Computed values

PBE+D3(BJ) run on CdI2-type hafnium disulphide, +1.5% biaxial strain in the (0001) plane finished: energy relative to the unstrained cell = 4.795 meV/atom, mean in-plane stress, positive in tension = 2.424 GPa
PBEsol+U run on CdZnO2 [P3m1], +0.75% biaxial strain in the (10-10) plane finished: energy relative to the unstrained cell = 0.712 meV/atom, mean in-plane stress, positive in tension = 1.094 GPa
GFN1-xTB (tight binding) run on beta-gallia, +1% uniaxial strain along [010] finished: energy relative to the unstrained cell = 0.510 meV/atom, uniaxial stress, positive in tension = 1.494 GPa
PET-OMAD-S (machine-learned potential) run on Sr₂HfTiO₆ [Fm-3m], +1% biaxial strain in the (001) plane finished: energy relative to the unstrained cell = 2.879 meV/atom, mean in-plane stress, positive in tension = 3.560 GPa
PET-OMat-S (machine-learned potential) run on BaCa₂Ti₃O₉ [Cmmm], +0.5% biaxial strain in the (100) plane finished: energy relative to the unstrained cell = 0.634 meV/atom, mean in-plane stress, positive in tension = 1.642 GPa
PET-OMat-S (machine-learned potential) run on ZrWCB [R3m], +0.75% shear strain between [0001] and [1-100] finished: energy relative to the unstrained cell = 0.441 meV/atom, shear stress = 1.592 GPa
PET-OMAD-S (machine-learned potential) run on ordered Zr₀.₅Ti₀.₅O₂ [Cmmm], +2.25% uniaxial strain along [010], other dimensions held finished: energy relative to the unstrained cell = 7.175 meV/atom, uniaxial stress, positive in tension = 8.630 GPa
SevenNet-l3i5 (machine-learned potential) run on Zn₂Al₂O₅ [P6₃/mmc], -2% biaxial strain in the (10-10) plane finished: energy relative to the unstrained cell = 6.958 meV/atom, mean in-plane stress, positive in tension = -5.272 GPa